Compound	Functional	Shortest nearest-neighbor distance across the interface [Å]	Interface dipole barrier [eV]
tetragonal TiGa3(112) on rhombohedral Sb2Te3(0001)	r2SCAN+rVV10	2.78	-0.13
tetragonal V5Si3(100) on cubic MgSe2(100)	r2SCAN+rVV10	2.40	-0.41
tetragonal TiSb2(110) on orthorhombic AlGaN2(100) [wurtzite (11-20)]	r2SCAN+rVV10	2.00	0.83
orthorhombic Ti3B4(001) on rhombohedral InSe(0001)	r2SCAN+rVV10	2.22	-1.21